Computed values

La$_{4}$O$_{2}$TeS$_{3}$ (space group Cm, no. 8)
functional: r²SCAN
mean S–neighbor distance (7 nearest neighbors): 3.124 Å
mean Te–neighbor distance (7 nearest neighbors): 3.241 Å